Simulation summary

| Formula | Symmetry | Case | Theory | Remark | Result |
|---|---|---|---|---|---|
| HfMgN2 | Pnma | electrons in the conduction band | HSE06 + SOC | - | Seebeck coefficient (1e+18 cm⁻³ doping, 300 K) -484 μV/K; Seebeck coefficient (1e+19 cm⁻³ doping, 300 K) -288 μV/K; Seebeck coefficient (1e+20 cm⁻³ doping, 300 K) -115 μV/K; Seebeck coefficient (1e+21 cm⁻³ doping, 300 K) -30 μV/K |
| monoclinic YLiO2 | P21/c | positive charge carriers (holes) | r2SCAN + SOC | - | Seebeck coefficient (1e+18 cm⁻³ doping, 300 K) 747 μV/K; Seebeck coefficient (1e+19 cm⁻³ doping, 300 K) 549 μV/K; Seebeck coefficient (1e+20 cm⁻³ doping, 300 K) 354 μV/K; Seebeck coefficient (1e+21 cm⁻³ doping, 300 K) 172 μV/K |
| BiCaO3 | R3 | electrons in the conduction band | r2SCAN + SOC | The undoped crystal's own electrons and holes change the coefficient by 10 μV/K or more up to 10¹⁸ per cm³ at 900 K, and the second set's often at heavier doping and lower temperature too. Those values hang on the gap, and on giving electrons and holes the same relaxation time. r2SCAN usually makes a gap too narrow. HSE06 gives these bands a gap of 1.66 eV | Seebeck coefficient (1e+18 cm⁻³ doping, 300 K) -546 μV/K; Seebeck coefficient (1e+19 cm⁻³ doping, 300 K) -349 μV/K; Seebeck coefficient (1e+20 cm⁻³ doping, 300 K) -165 μV/K; Seebeck coefficient (1e+21 cm⁻³ doping, 300 K) -48 μV/K |
| ScLaS3 | Pnma | electrons in the conduction band | r2SCAN + SOC | - | Seebeck coefficient (1e+18 cm⁻³ doping, 300 K) -564 μV/K; Seebeck coefficient (1e+19 cm⁻³ doping, 300 K) -371 μV/K; Seebeck coefficient (1e+20 cm⁻³ doping, 300 K) -210 μV/K; Seebeck coefficient (1e+21 cm⁻³ doping, 300 K) -93 μV/K |
| AgBS2 | I-42d | electrons in the conduction band | r2SCAN + SOC | - | Seebeck coefficient (1e+18 cm⁻³ doping, 300 K) -369 μV/K; Seebeck coefficient (1e+19 cm⁻³ doping, 300 K) -182 μV/K; Seebeck coefficient (1e+20 cm⁻³ doping, 300 K) -55 μV/K |
| orthorhombic CaKF3 | Pnma | positive charge carriers (holes) | r2SCAN + SOC | The holes are so heavy that they may hop rather than move in bands, which the calculation assumes | Seebeck coefficient (1e+18 cm⁻³ doping, 300 K) 876 μV/K; Seebeck coefficient (1e+19 cm⁻³ doping, 300 K) 677 μV/K; Seebeck coefficient (1e+20 cm⁻³ doping, 300 K) 479 μV/K; Seebeck coefficient (1e+21 cm⁻³ doping, 300 K) 281 μV/K |
| MoNb2O8 | P1 | electrons in the conduction band | r2SCAN + SOC | - | Seebeck coefficient (1e+18 cm⁻³ doping, 300 K) -529 μV/K; Seebeck coefficient (1e+19 cm⁻³ doping, 300 K) -333 μV/K; Seebeck coefficient (1e+20 cm⁻³ doping, 300 K) -154 μV/K; Seebeck coefficient (1e+21 cm⁻³ doping, 300 K) -53 μV/K |
| MgTe | F-43m | electrons | r2SCAN + SOC | - | Seebeck coefficient (1e+18 cm⁻³ doping, 300 K) -422 μV/K; Seebeck coefficient (1e+19 cm⁻³ doping, 300 K) -248 μV/K; Seebeck coefficient (1e+20 cm⁻³ doping, 300 K) -107 μV/K; Seebeck coefficient (1e+21 cm⁻³ doping, 300 K) -30 μV/K |